At the DFT-HSE06 level, substitutional S on the O site (next to 4 V) in V2Si2O7 (space group Fd-3m, cubic) (1 in 28) shows a calculated largest Eg near the Fermi energy of 2.813 eV, a calculated energy gap between occupied and unoccupied states of 2.813 eV, a total spin magnetic moment of the cell of 16 Bohr magnetons and a maximum site-projected spin moment of 1.694 Bohr magnetons.
At the BEEF-vdW level, substitutional Hf on the Y site in thortveitite-type Y2Si2O7 (1 in 6) shows a calculated largest Eg near the Fermi energy of 4.473 eV and a calculated energy gap between occupied and unoccupied states of 0.209 eV.
At the mBEEF level, a neutral Ta-site vacancy in TaIrCu4 (space group F-43m, cubic) (24-atom cell) shows an electronic density of states near the Fermi level (within about 0.4 eV) of 0.545 states/eV per atom.
According to DFT-r2SCAN, CaCu4As2 (space group P42/mnm) has an enthalpy of formation of -0.43 eV atom⁻¹.
At the rev-vdW-DF2 level, In6TeSeF14 (space group Cm, monoclinic) shows an electron band mass of 0.51 mₑ.
At the DFT-r2SCAN level, PtRh5Al6 (space group Cmmm, orthorhombic) (remark: doubtful: it includes the strain energy of another functional's geometry) shows an enthalpy of formation of -1.14 eV atom⁻¹.
At the PET-OMAD-S (machine-learned potential) level, HfSc3Ge4Sb4 (space group I4mm, tetragonal) shows an atomic volume of 20.6 Å3/atom.
According to DFT-r2SCAN, substitutional Mn on the Co site in LaCoC2 (space group Cc, monoclinic) (1 in 8) has a cell parameter a of 5.476 Å, a b of 5.480 Å, a unit-cell edge length c of 7.439 Å, a doped-site bond distance d_avg, averaged over the 4 nearest neighbours of 2.043 Å and a volume change per atom of 0.959 %.